First-principles data

Formula  Space group  Theory  Result
LiSrP  Pnma  r2SCAN  high-frequency dielectric constant ε∞ (r2SCAN) 7.07
CrNbC₂  #166  PBEsol  V/N 9.7 Å³ per atom
TiMnO₄  #109  SCAN  largest atom-resolved magnetic moment 2.34 Bohr magnetons; μ0M 0.00 T; min(E_non-FM) − EFM -19 meV per magnetic atom
Co₃Fe₃N₂  #150  r2SCAN  rigidity modulus 85 GPa; modulus of elasticity 222 GPa
MoHf₃N₆  #62  r2SCAN  calculated direct gap Eg^dir 2.26 eV
MoSbS₄  #1  r²SCAN+rVV10  calculated band gap 1.46 eV
CoFeGe₂  #162  r2SCAN  E_form -0.03 eV per atom
Sn₃Hf₅Ba  #12  r2SCAN  crystallographic density Dx 9.80 g/cm3; energy above the convex hull of competing phases 93 meV per atom; cohesive energy (E_coh) 5.20 eV per atom; D(EF) 0.60 per eV per atom